Computed values

[r2SCAN meta-GGA] LuAuSn [F-43m]: formation enthalpy = -0.9 eV atom⁻¹
[r²SCAN+rVV10] Th3ON2Te2 [P-4m2]: formation enthalpy = -2.4 eV atom⁻¹
[r2SCAN meta-GGA] cubic Zn2Mo3N(310) surface [P4132, cubic]: γ_surf = 2.3 J/m2
[r2SCAN meta-GGA] monoclinic WBa3O6 [Cc, monoclinic], interstitial oxygen: binding energy (BE) of one additional O atom = 0.24 eV, partial atomic volume of a single added O atom = 12.4 Å³, M_tot(host cell + one O atom) − M_tot(host cell) = 0.00 Bohr magnetons